We ran GGA-PBE on MgTmLa2 (P4/mmm) and found that its mean atomic volume is 32.5 Å³ per atom.

When ReFeSiO7 (R3) is calculated with r²SCAN+U, the calculated density is 3.81 g/cm3.

We ran r²SCAN on Ni2AsSe (P-6m2) and found that its shear modulus G is 44 GPa and its elastic modulus (E) is 118 GPa.

We ran r²SCAN+rVV10 on V2HPO4 (I41/amd) and found that its maximum atomic magnetic moment μ_max is 2.02 μ_B, its magnetisation μ_0M is 0.00 T and its energy gain of the FM state over the most stable alternative spin configuration is -221 meV per magnetic atom.

When Co4V5Ge4 (P-43m) is calculated with r²SCAN, the heat of formation is -0.27 eV/atom.

We ran r²SCAN linear response on infinite-layer SrFeO2 (P4/mmm) and found that its spin-wave bandwidth (linear response) is 87 meV, its linear-response Curie–Weiss temperature Θ_CW is -504 K and its spin-wave velocity v_sw from linear-response theory is 33.4 km s⁻¹.

When HgAgRbTe2 (I-4m2) is calculated with r²SCAN, the heat of formation is -0.53 eV/atom.

We ran GGA-PBE on CeNi2Pt3 (P6/mmm) and found that its shear modulus G is 78.3 GPa and its elastic modulus (E) is 204 GPa.